With r2SCAN, we obtain for a Si dangling bond (backed by two Si and one Ge) with added F near the interface of SiO2 on Si0.75Ge0.25(110) strained to Si (in the Si0.75Ge0.25, 0.9 Å away from interface 2) (remark: one site in one model; the site was built around H, so may be tight; a lower structure may be missing; not checked against measurements) a binding energy (positive if bound) relative to interstitial F 9.5 Å into the Si0.75Ge0.25 (Fermi level at the VBM of Si0.75Ge0.25) of 2.59 eV, a binding energy (positive if bound) relative to interstitial F 9.5 Å into the Si0.75Ge0.25 (Fermi level at mid-gap of Si0.75Ge0.25) of 2.86 eV and a binding energy (positive if bound) relative to interstitial F 9.5 Å into the Si0.75Ge0.25 (Fermi level at the CBM of Si0.75Ge0.25) of 2.66 eV.